Calculated properties

At the LDA+SOC level, HfTi4MoSi4 (space group No. 83) shows an average DOS within approximately ±0.2 eV of the Fermi level of 0.489 states/eV per atom.